Calculated properties

With PBEsol, we obtain for a substitutional In impurity at the Ir site (In_Ir) (4-fold site) in La2Ir3AgSb4 [No. 115] (sublattice concentration 1/12) (remark: doubtful) a substitution energy E_sub of 0.03 eV.
Calculations on a substitutional W impurity at the Sn site (W_Sn) in L12 Pt3Sn (sublattice concentration 1/8) with LDA (remark: doubtful: it includes the strain energy of another functional's geometry) yield a substitution energy E_sub of 1.15 eV.
Calculations on Sn substituting for Bi in NaMnBi [P4/nmm] (1 in 8) with r2SCAN (remark: doubtful) yield a substitution energy E_sub of 0.84 eV.
Calculations on a substitutional Sb impurity at the As site (Sb_As) (site 1 of 3) in ordered MoAs0.75P0.25 [No. 6] (sublattice concentration 1/12) with SevenNet-0 (machine-learned potential) yield a substitution energy E_sub of 0.68 eV.
With MACE-MPA-0 (machine-learned potential), we obtain for a substitutional P impurity at the N site (P_N) (site 4 of 4) in YScN2 [No. 65] (sublattice concentration 1/24) a substitution energy E_sub of 2.28 eV.
With r2SCAN, we obtain for Ag substituting for Pt in VPt3 [Pm-3m] (1 in 24) a substitution energy E_sub of 1.09 eV.
Calculations on a substitutional Ge impurity at the Si site (Ge_Si) (4-fold site) in IrNiSi4 [No. 166] (sublattice concentration 1/16) with LDA (remark: doubtful: it includes the strain energy of another functional's geometry) yield a substitution energy E_sub of 0.68 eV.
With SCAN+rVV10, we obtain for a substitutional Mo impurity at the Bi site (Mo_Bi) in BaLaNiBiO6 [No. 8] (sublattice concentration 1/4) (remark: doubtful: it includes the strain energy of another functional's geometry) a substitution energy E_sub of -6.95 eV.
With r2SCAN, we obtain for a substitutional W impurity at the Ta site (W_Ta) in L12 TaIr3 [No. 221] (sublattice concentration 1/8) a substitution energy E_sub of 1.69 eV.
Calculations on a substitutional Ag impurity at the Ir site (Ag_Ir) in MoIr3 [No. 194] (sublattice concentration 1/18) with PBEsol yield a substitution energy E_sub of 2.09 eV.
With PBEsol, we obtain for a substitutional Ge impurity at the Al site (Ge_Al) in Sr3AlO4F [No. 140] (sublattice concentration 1/4) (remark: doubtful: two programs disagree under PBEsol) a substitution energy E_sub of 5.06 eV.
With r2SCAN-L, we obtain for a substitutional Sb impurity at the Te site (Sb_Te) (site 3 of 3) in ordered HfSSe0.25Te0.75 [No. 1] (sublattice concentration 1/6) (remark: doubtful: it includes the strain energy of another functional's geometry) a substitution energy E_sub of 1.43 eV.
Calculations on Zr substituting for Ta in TaFe4Zn [F-43m] (1 in 4) with PBEsol yield a substitution energy E_sub of -0.36 eV.
With MS1, we obtain for a substitutional W impurity at the Nb site (W_Nb) (12-fold site) in Nb5Se4 [No. 87] (sublattice concentration 1/15) (remark: doubtful: it includes the strain energy of another functional's geometry) a substitution energy E_sub of 1.26 eV.
With HSE06, we obtain for a substitutional Tl impurity at the Al site (Tl_Al) in YAg8Al4 [No. 12] (sublattice concentration 1/8) a substitution energy E_sub of 1.18 eV.
With HSE06, we obtain for a substitutional Ti impurity at the Zr site (Ti_Zr) in ordered Hf0.5Zr0.5Sb0.5As0.5 [No. 186] (sublattice concentration 1/8) a substitution energy E_sub of 0.81 eV.